HfMn3Pt12 in P4/mmm, neutral Mn(Pt) defect (site 4 of 5), supercell of 32 atoms
functional: r²SCAN+rVV10
average DOS within approximately ±0.4 eV of the Fermi level: 0.571 states/eV per atom
spin polarisation of the electronic states near the Fermi level: 19.95 %
M_tot per cell: 32.45 Bohr magnetons
maximum site-projected spin moment: 4.187 Bohr magnetons

PtAgBi2O6 in R3, neutral N(i) defect, supercell of 30 atoms
functional: DFT-PBEsol
average DOS within approximately ±0.4 eV of the Fermi level: 0.317 states/eV per atom

D022 TiAl3, Mg(Ti) defect, Mg doping level: 11.1%
functional: vdW-DF3-opt2
average DOS within approximately ±0.4 eV of the Fermi level: 0.440 states/eV per atom

MnRhCoZn in F-43m, neutral Co(Mn) defect, supercell of 32 atoms
functional: DFT-r2SCAN
average DOS within approximately ±0.4 eV of the Fermi level: 0.815 states/eV per atom
spin polarisation of the electronic states near the Fermi level: -36.19 %
M_tot per cell: 42.05 Bohr magnetons
maximum site-projected spin moment: 3.670 Bohr magnetons

RhIn3 in Pnma
functional: optPBE-vdW
average DOS within approximately ±0.4 eV of the Fermi level: 0.459 states/eV per atom

Mg6InGa5 in C2/m
functional: DFT-PBEsol
average DOS within approximately ±0.4 eV of the Fermi level: 0.350 states/eV per atom

D022 TaAl3
functional: TPSS
average DOS within approximately ±0.4 eV of the Fermi level: 0.190 states/eV per atom

NbWTi2O8 in Pmmm, In(Ti) defect (site 1 of 2), 1 out of 6
functional: MS-B86bl
average DOS within approximately ±0.4 eV of the Fermi level: 0.474 states/eV per atom